Formula & Symmetry & Case & Functional & Remark & Result \\
\hline
cubic Nb-Mn-Rh compound Nb₆MnRh & Pm3̄, no. 200 & neutral point defect Rh(Nb), supercell size: 32 atoms & r2SCAN meta-GGA & doubtful: the cells may be in different spin or electronic states, so their differences needn't come from the stated change & density of states N(E) averaged over approximately E_F ± 0.4 eV 0.934 states/eV per atom; spin polarization near the Fermi level -11.52 %; total spin moment per cell 8.755 μ_B; largest local magnetic moment (spin contribution) 3.419 μ_B \\
Mo4Cr5 & I4/mmm & - & DFT (PBEsol) & - & density of states N(E) averaged over approximately E_F ± 0.4 eV 0.843 states/eV per atom \\
hexagonal Ru-Co-Ni compound RuCoNi₂ & P6̄m2, no. 187 & point defect Cu(Ru), x_Cu = 11.1% & r2SCAN meta-GGA & - & density of states N(E) averaged over approximately E_F ± 0.4 eV 1.110 states/eV per atom; spin polarization near the Fermi level -39.19 %; total spin moment per cell 31.33 μ_B; largest local magnetic moment (spin contribution) 2.054 μ_B \\
tetragonal Y-Ag-Zn compound Y₄Ag₃Zn & P4/mmm, no. 123 & - & DFT (PBEsol) & - & density of states N(E) averaged over approximately E_F ± 0.4 eV 0.860 states/eV per atom \\
YRhBC & P4/nmm & Si substituting for C, 1 in 8 & HSE06 hybrid DFT & - & density of states N(E) averaged over approximately E_F ± 0.4 eV 0.215 states/eV per atom \\
hexagonal scandium iron silicide (Sc₂Fe₃Si) & P6₃/mmc, no. 194 & point defect As(Si), 1 out of 6 & AM05 & - & density of states N(E) averaged over approximately E_F ± 0.4 eV 0.856 states/eV per atom; spin polarization near the Fermi level -20.14 %; total spin moment per cell 24.15 μ_B; largest local magnetic moment (spin contribution) 1.626 μ_B \\
orthorhombic Ba-Pt-Au compound Ba₂Pt₅Au₅ & Pmmm, no. 47 & point defect Hg(Au) (next to 2 Au and 4 Pt), x_Hg = 20% & DFT (PBEsol) & - & density of states N(E) averaged over approximately E_F ± 0.4 eV 0.440 states/eV per atom \\
monoclinic scandium sulfide (Sc₆S₅) & C2/m, no. 12 & - & r2SCAN+SOC & - & density of states N(E) averaged over approximately E_F ± 0.4 eV 0.502 states/eV per atom \\
TiCuAl4 & I4/mmm & W substituting for Ti, 1 in 4 & mBEEF & - & density of states N(E) averaged over approximately E_F ± 0.4 eV 0.544 states/eV per atom \\
hexagonal titanium molybdenum tantalum sulfide (TiMo₂TaS₈) & P6̄m2, no. 187 & - & GFN1-xTB (tight binding) & doubtful: it relaxed to a cell whose proportions differ from the given one's by over 8% & density of states N(E) averaged over approximately E_F ± 0.4 eV 0.458 states/eV per atom; G_VRH 20.05 GPa; Hill Young's modulus E_H 53.70 GPa; elastic modulus C11 143.5 GPa; elastic modulus C12 48.66 GPa; elastic modulus C13 14.21 GPa \\
WRu2Al & Fm-3m & neutral Ru-on-Al antisite, 32-atom cell & r2SCAN meta-GGA & - & density of states N(E) averaged over approximately E_F ± 0.4 eV 0.778 states/eV per atom \\
rhombohedral La-Ir-Co-Al compound LaIr₂CoAl₄ & R3̄m, no. 166 & neutral point defect V(Al) (13-fold site), supercell size: 32 atoms & r2SCAN+SOC & - & density of states N(E) averaged over approximately E_F ± 0.4 eV 0.493 states/eV per atom \\
tetragonal V-Mo-Ir compound V₁₄MoIr & P4/mmm, no. 123 & neutral point defect Ir(V) (site 2 of 5), supercell size: 32 atoms & DFT (PBEsol) & - & density of states N(E) averaged over approximately E_F ± 0.4 eV 1.129 states/eV per atom \\
rhombohedral Sc-Zn-Al compound Sc₂ZnAl₃ & R3̄m, no. 166 & - & LAK & - & density of states N(E) averaged over approximately E_F ± 0.4 eV 0.597 states/eV per atom \\
Ti2VMoC4 & R3m & Al substituting for Ti (site 1 of 2), 1 in 8 & HSE06 hybrid DFT & doubtful: the cells may differ in a second way, such as a distortion that only some of them made, so their differences needn't come from the stated change & density of states N(E) averaged over approximately E_F ± 0.4 eV 0.210 states/eV per atom \\
Au2AgAlTe4 & I-42m & neutral Te vacancy, 32-atom cell & r2SCAN meta-GGA & - & density of states N(E) averaged over approximately E_F ± 0.4 eV 0.449 states/eV per atom \\
Ge2SiC & Pm & In substituting for Si (next to 3 C), 1 in 6 & r2SCAN+rVV10 & - & density of states N(E) averaged over approximately E_F ± 0.4 eV 0.086 states/eV per atom \\
Cu4Zn3 & R-3 & Al substituting for Zn, 1 in 12 & DFT (PBEsol) & - & density of states N(E) averaged over approximately E_F ± 0.4 eV 0.266 states/eV per atom \\
rhombohedral Mg-Rh-Bi compound MgRh₂Bi₄ & R3̄m, no. 166 & - & HSE06 hybrid DFT & - & density of states N(E) averaged over approximately E_F ± 0.4 eV 0.439 states/eV per atom \\
ZrSnS2Se2 & - & sheet, under -0.5% of biaxial strain in its plane & r2SCAN meta-GGA & - & density of states N(E) averaged over approximately E_F ± 0.4 eV 0.104 states/eV per atom \\
hexagonal Mg-Au-In compound MgAuIn & P6̄2m, no. 189 & neutral point defect V(In), supercell size: 27 atoms & r2SCAN meta-GGA & - & density of states N(E) averaged over approximately E_F ± 0.4 eV 0.307 states/eV per atom \\
rhombohedral ordered InTe₀.₅Se₀.₅ & R3̄m, no. 166 & - & SCAN+rVV10 & - & density of states N(E) averaged over approximately E_F ± 0.4 eV 0.466 states/eV per atom \\
CdSn3Te4 & P4/mmm & - & r2SCAN+SOC & doubtful & density of states N(E) averaged over approximately E_F ± 0.4 eV 0.157 states/eV per atom \\
tetragonal Ca-Y-Pt compound CaYPt₂ & P4/mmm, no. 123 & neutral point defect V(Pt), supercell size: 32 atoms & r2SCAN+SOC & - & density of states N(E) averaged over approximately E_F ± 0.4 eV 0.433 states/eV per atom \\
tetragonal Ta-Nb-Ir compound Ta₂NbIr & P4₂/mmc, no. 131 & point defect Pt(Ir), 1 out of 8 & HISS & - & density of states N(E) averaged over approximately E_F ± 0.4 eV 0.420 states/eV per atom \\
A15 Nb₃Te & - & point defect N(Te), 1 out of 8 & HSE06 hybrid DFT & - & density of states N(E) averaged over approximately E_F ± 0.4 eV 0.394 states/eV per atom \\
In3Au3PdSn2 & P3m1 & neutral In vacancy (4-fold site), 36-atom cell & HSE06 hybrid DFT & - & density of states N(E) averaged over approximately E_F ± 0.4 eV 0.321 states/eV per atom \\
monoclinic Au-Ag compound Au₂Ag₃ & C2/m, no. 12 & - & HSE12s & doubtful: the k-mesh, or the interpolation on it, may be too coarse & density of states N(E) averaged over approximately E_F ± 0.4 eV 0.215 states/eV per atom \\
monoclinic C₂Hf₃N₃Zr₂ & Cm, no. 8 & neutral point defect N(C) (next to 6 Hf), supercell size: 30 atoms & r2SCAN meta-GGA & - & density of states N(E) averaged over approximately E_F ± 0.4 eV 0.243 states/eV per atom \\
orthorhombic Mn-Fe-Pt-Ni compound MnFePt₂Ni₄ & Pmm2, no. 25 & - & r2SCAN meta-GGA & - & density of states N(E) averaged over approximately E_F ± 0.4 eV 0.497 states/eV per atom; spin polarization near the Fermi level -35.42 %; largest local magnetic moment (spin contribution) 3.913 μ_B \\
rhombohedral copper cobalt titanium sulfide (Cu₂CoTi₃S₈) & R3̄m, no. 166 & point defect As(S) (next to 1 Cu and 3 Ti), 1 out of 16 & DFT (PBEsol) & - & density of states N(E) averaged over approximately E_F ± 0.4 eV 0.455 states/eV per atom; total spin moment per cell 0.000 μ_B; largest local magnetic moment (spin contribution) 0.000 μ_B \\
Y2Ru3Ni & R-3m & - & r2SCAN meta-GGA & - & density of states N(E) averaged over approximately E_F ± 0.4 eV 0.796 states/eV per atom \\